Q: What does DFT (PBEsol) give for a neutral Pb vacancy defect (Vac_Pb) in PbPdO2 (lead palladium oxide) (Imma) (32-atom cell)?
A: The electronic density of states near the Fermi level (within about 0.4 eV) is 0.333 states/eV per atom.

Q: What does SCAN give for a Sn substitutional on Al (Sn_Al) in purple plague (AuAl2) (1 in 16)?
A: The electronic density of states near the Fermi level (within about 0.4 eV) is 0.266 states/eV per atom.

Task: estimate the hybrid DFT (HSE06) result for Ag3SiTe4 (I-42m).
Answer: electronic density of states near the Fermi level (within about 0.4 eV) 0.472 states/eV per atom

Q: What does HSEsol give for a Li substitutional on Zn (Li_Zn) in Ca3Cu2Zn2Sb4 (P-3m1) (1 in 6)?
A: The electronic density of states near the Fermi level (within about 0.4 eV) is 0.121 states/eV per atom.

Q: What does DFT (LDA) give for ScZr3O (Pm-3m)?
A: The electronic density of states near the Fermi level (within about 0.4 eV) is 0.986 states/eV per atom.

Task: estimate the r2SCAN+rVV10 result for a neutral Ge antisite on the Se site (Ge_Se) (site 5 of 5) in Sn3Ge2Se10 (P-3m1) (45-atom cell) (remark: doubtful: it relaxed to a cell whose proportions differ from the given one's by over 8%).
Answer: electronic density of states near the Fermi level (within about 0.4 eV) 0.219 states/eV per atom

Task: estimate the hybrid DFT (HSE06) result for a neutral Sn vacancy defect (Vac_Sn) (next to 12 Ag) in Ag11CuSn3Sb (Pmm2) (32-atom cell).
Answer: electronic density of states near the Fermi level (within about 0.4 eV) 0.248 states/eV per atom

Q: What does DFT (PBEsol) give for a Mo substitutional on Sc (Mo_Sc) in NiAs-type scandium monotelluride (1 in 24)?
A: The electronic density of states near the Fermi level (within about 0.4 eV) is 0.791 states/eV per atom.

Q: What does DFT (r2SCAN) give for a Cr substitutional on Fe (Cr_Fe) (site 4 of 4) in Fe13Ge3 (Pm-3m) (3.85% Cr) (remark: doubtful)?
A: The electronic density of states near the Fermi level (within about 0.4 eV) is 0.650 states/eV per atom, the spin polarization around the Fermi energy is -39.62 %, the total spin magnetic moment of the cell is 56.84 μB and the largest on-site spin moment is 2.767 μB.

Task: estimate the rVV10 result for a neutral Ta antisite on the Mo site (Ta_Mo) (site 3 of 3) in TaMo3S7Te (P3m1) (36-atom cell).
Answer: electronic density of states near the Fermi level (within about 0.4 eV) 0.371 states/eV per atom

Task: estimate the MGGAC result for Si substituting for As (site 2 of 4) in Ga8N3As4Sb (P3m1) (25% Si).
Answer: electronic density of states near the Fermi level (within about 0.4 eV) 0.127 states/eV per atom

Task: estimate the DFT (PBEsol) result for ScTiSnN (P63mc).
Answer: electronic density of states near the Fermi level (within about 0.4 eV) 0.501 states/eV per atom